Q: What does DFT (r2SCAN) give for Ta on Be's site in wurtzite BeO [P63mc] (remark: the spin is unsure)?
A: The local moment on the Ta atom (charge -2, in its PAW sphere) is 0.51 μB.